polar Pca2₁ phase of Hf0.5Zr0.5O2 with 6.25 cat.% Ba and compensating vacancies on 3.12% of O sites, epitaxially strained to the (001) plane of the polar phase at +2% biaxial strain, in its own lowest-energy orientation, single Hf15Zr15Ba2O62 SQS | r²SCAN (remark: not checked against measurements) | pseudocubic short-axis length: 5.014 Å | intermediate pseudocubic lattice parameter: 5.152 Å | longest pseudocubic axis: 5.419 Å
Al-doped monoclinic Hf0.25Zr0.75O2 (P21/c) with Al on 12.5% of cation sites and charge-compensating vacancies on 3.12% of O sites, zero stress, one Zr21Hf7Al4O62 special quasirandom structure (SQS) | GGA-PBEsol (remark: not checked against measurements) | pseudocubic short-axis length: 5.045 Å | intermediate pseudocubic lattice parameter: 5.168 Å | longest pseudocubic axis: 5.223 Å
polar Pca2₁ phase of HfO2 with 6.25 cat.% Y and compensating vacancies on 1.56% of O sites, epitaxially strained to the (111) plane of the polar phase at -3% biaxial strain, in its own lowest-energy orientation, single Hf30Y2O63 SQS | r2SCAN+rVV10 (remark: not checked against measurements) | pseudocubic short-axis length: 5.006 Å | intermediate pseudocubic lattice parameter: 5.041 Å | longest pseudocubic axis: 5.175 Å
Li-doped antipolar orthorhombic Pbca Hf0.5Zr0.5O2 with 6.25% Li on the cation sites and 4.69% charge-compensating O vacancies on the O sites, zero stress, one Hf15Zr15Li2O61 special quasirandom structure (SQS) | LDA (remark: not checked against measurements) | pseudocubic short-axis length: 4.955 Å | intermediate pseudocubic lattice parameter: 5.053 Å | longest pseudocubic axis: 5.172 Å
non-polar orthorhombic (Pbcn) HfO2 with uncompensated vacancies on 3.12% of the O sites, Hf32O62 cell, energetically most favorable orientation of this phase when held to the polar phase's (001) plane at -2% equibiaxial strain | r2SCAN+rVV10 (remark: not checked against measurements) | pseudocubic short-axis length: 4.915 Å | intermediate pseudocubic lattice parameter: 5.126 Å | longest pseudocubic axis: 5.692 Å
antipolar orthorhombic (Pbca) ZrO2 with La on 3.12% of the cation sites, Sc on 3.12% of the cation sites and compensating vacancies on 1.56% of the O sites, stress-free, one quasi-random Zr30LaScO63 cell | r2SCAN+rVV10 (remark: not checked against measurements) | pseudocubic short-axis length: 5.039 Å | intermediate pseudocubic lattice parameter: 5.107 Å | longest pseudocubic axis: 5.269 Å
polar Pca2₁ phase of Hf0.5Zr0.5O2 with 6.25 cat.% Er and compensating vacancies on 1.56% of O sites, epitaxially strained to the (111) plane of the polar phase at 0% biaxial strain, in its own lowest-energy orientation, single Hf15Zr15Er2O63 SQS | r2SCAN+rVV10 (remark: not checked against measurements) | pseudocubic short-axis length: 5.057 Å | intermediate pseudocubic lattice parameter: 5.096 Å | longest pseudocubic axis: 5.255 Å
Be-doped antipolar orthorhombic Pbca ZrO2 with 3.12% Be on the cation sites and 1.56% charge-compensating O vacancies on the O sites, epitaxially strained to the (111) plane of the polar phase at -2% biaxial strain, in its own lowest-energy orientation, single Zr31BeO63 SQS | r²SCAN (remark: not checked against measurements) | pseudocubic short-axis length: 5.024 Å | intermediate pseudocubic lattice parameter: 5.075 Å | longest pseudocubic axis: 5.237 Å
polar Pca2₁ phase of ZrO2 with 12.5 cat.% Ga and compensating vacancies on 3.12% of O sites, epitaxially strained to the (001) plane of the polar phase at -2% biaxial strain, in its own lowest-energy orientation, single Zr28Ga4O62 SQS | LDA (remark: not checked against measurements) | pseudocubic short-axis length: 4.902 Å | intermediate pseudocubic lattice parameter: 5.087 Å | longest pseudocubic axis: 5.228 Å
antipolar orthorhombic (Pbca) HfO2 with Al on 12.5% of the cation sites and W on 6.25% of the cation sites, stress-free, one quasi-random Hf26Al4W2O64 cell | LDA (remark: not checked against measurements) | pseudocubic short-axis length: 4.901 Å | intermediate pseudocubic lattice parameter: 4.958 Å | longest pseudocubic axis: 5.127 Å
tetragonal (P42/nmc) Hf0.5Zr0.5O2 with Al on 9.38% of the cation sites and V on 9.38% of the cation sites, stress-free, one quasi-random Hf13Zr13Al3V3O64 cell | LDA (remark: not checked against measurements; the tetragonal cell is distorted, and is tetragonal only on average) | pseudocubic short-axis length: 4.976 Å | intermediate pseudocubic lattice parameter: 4.984 Å | longest pseudocubic axis: 5.172 Å
K-doped, O-deficient tetragonal Hf0.5Zr0.5O2 (P42/nmc) with K on 6.25% of cation sites and compensating vacancies on 4.69% of O sites, zero stress, one Hf15Zr15K2O61 special quasirandom structure (SQS) | LDA (remark: not checked against measurements; the tetragonal cell is distorted, and is tetragonal only on average) | pseudocubic short-axis length: 5.060 Å | intermediate pseudocubic lattice parameter: 5.066 Å | longest pseudocubic axis: 5.102 Å
Ca-doped, O-deficient tetragonal ZrO2 (P42/nmc) with Ca on 6.25% of cation sites and compensating vacancies on 3.12% of O sites, epitaxially strained to the (001) plane of the polar phase at 0% biaxial strain, in its own lowest-energy orientation, single Zr30Ca2O62 SQS | r²SCAN (remark: not checked against measurements; the tetragonal cell is distorted, and is tetragonal only on average) | pseudocubic short-axis length: 5.101 Å | intermediate pseudocubic lattice parameter: 5.151 Å | longest pseudocubic axis: 5.239 Å
Al,W co-doped antipolar orthorhombic Pbca HfO2 with 6.25% Al and 3.12% W on the cation sites, zero stress, one Hf29Al2WO64 special quasirandom structure (SQS) | r²SCAN (remark: not checked against measurements) | pseudocubic short-axis length: 4.977 Å | intermediate pseudocubic lattice parameter: 5.045 Å | longest pseudocubic axis: 5.200 Å
Gd-doped, O-deficient tetragonal ZrO2 (P42/nmc) with Gd on 12.5% of cation sites and compensating vacancies on 3.12% of O sites, epitaxially strained to the (001) plane of the polar phase at +2% biaxial strain, in its own lowest-energy orientation, single Zr28Gd4O62 SQS | GGA-PBEsol (remark: not checked against measurements; the tetragonal cell is distorted, and is tetragonal only on average) | pseudocubic short-axis length: 5.174 Å | intermediate pseudocubic lattice parameter: 5.201 Å | longest pseudocubic axis: 5.384 Å
antipolar Pbca phase of Hf0.25Zr0.75O2 with 6.25% Ti substitution on the cation sublattice, zero stress, one Zr23Hf7Ti2O64 special quasirandom structure (SQS) | r²SCAN (remark: not checked against measurements) | pseudocubic short-axis length: 5.016 Å | intermediate pseudocubic lattice parameter: 5.074 Å | longest pseudocubic axis: 5.242 Å
Al-V co-doped Pbcn HfO2 (9.38 cat.% Al, 9.38 cat.% V), zero stress, one Hf26Al3V3O64 special quasirandom structure (SQS) | GGA-PBEsol (remark: not checked against measurements) | pseudocubic short-axis length: 4.831 Å | intermediate pseudocubic lattice parameter: 5.108 Å | longest pseudocubic axis: 5.650 Å
antipolar orthorhombic (Pbca) ZrO2 with Nd on 6.25% of the cation sites and compensating vacancies on 1.56% of the O sites, clamped to the polar phase's (111) plane at 0% biaxial strain, in its own lowest orientation, one quasi-random Zr30Nd2O63 cell | r2SCAN+rVV10 (remark: not checked against measurements) | pseudocubic short-axis length: 5.062 Å | intermediate pseudocubic lattice parameter: 5.119 Å | longest pseudocubic axis: 5.284 Å
antipolar o-HfO2 (Pbca) containing 3.12% La and 3.12% Y on a cation basis plus compensating V_O on 1.56% of the O sublattice, zero stress, one Hf30LaYO63 special quasirandom structure (SQS) | r2SCAN+rVV10 (remark: not checked against measurements) | pseudocubic short-axis length: 5.009 Å | intermediate pseudocubic lattice parameter: 5.082 Å | longest pseudocubic axis: 5.241 Å
polar Pca2₁ phase of ZrO2 with 6.25 cat.% Er and compensating vacancies on 1.56% of O sites, epitaxially strained to the (001) plane of the polar phase at -2% biaxial strain, in its own lowest-energy orientation, single Zr30Er2O63 SQS | LDA (remark: not checked against measurements) | pseudocubic short-axis length: 4.930 Å | intermediate pseudocubic lattice parameter: 5.115 Å | longest pseudocubic axis: 5.246 Å
Sr-Ta co-doped Pbcn Hf0.5Zr0.5O2 (3.12 cat.% Sr, 6.25 cat.% Ta), zero stress, one Zr15Hf14Ta2SrO64 special quasirandom structure (SQS) | r2SCAN+rVV10 (remark: not checked against measurements) | pseudocubic short-axis length: 4.973 Å | intermediate pseudocubic lattice parameter: 5.196 Å | longest pseudocubic axis: 5.669 Å
antipolar Pbca phase of HfO2 with 6.25% Ti substitution on the cation sublattice, epitaxially strained to the (111) plane of the polar phase at -2% biaxial strain, in its own lowest-energy orientation, single Hf30Ti2O64 SQS | r²SCAN (remark: not checked against measurements) | pseudocubic short-axis length: 4.955 Å | intermediate pseudocubic lattice parameter: 5.015 Å | longest pseudocubic axis: 5.184 Å
tetragonal (P42/nmc) ZrO2 with Y on 6.25% of the cation sites and Cl on 3.12% of the anion sites, stress-free, one quasi-random Zr30Y2O62Cl2 cell | r2SCAN+rVV10 (remark: not checked against measurements) | pseudocubic short-axis length: 5.136 Å | intermediate pseudocubic lattice parameter: 5.154 Å | longest pseudocubic axis: 5.273 Å
La-doped antipolar orthorhombic Pbca HfO2 with 6.25% La on the cation sites and 1.56% charge-compensating O vacancies on the O sites, epitaxially strained to the (111) plane of the polar phase at +1% biaxial strain, in its own lowest-energy orientation, single Hf30La2O63 SQS | r2SCAN+rVV10 (remark: not checked against measurements) | pseudocubic short-axis length: 5.044 Å | intermediate pseudocubic lattice parameter: 5.106 Å | longest pseudocubic axis: 5.272 Å